First-principles data

At the HSE06 on r2SCAN geometries level, an O atom (bonded to 3 In and 1 Zn; 2.75 Å from the defect) at an O vacancy (charge 0; the missing O was bonded to 1 In, 1 Ga and 1 Zn; nearest metals Ga at 1.6 Å, Zn at 1.6 Å, In at 2.0 Å, In at 3.5 Å and Ga at 3.6 Å) in non-crystalline In–Ga–Zn oxide with [In]:[Ga]:[Zn] = 2:1:2 (remark: such values missed their lab check; a learned potential made the glass) shows a ¹⁷O quadrupole coupling C_Q (eQV_zz/h) of 2.17 MHz.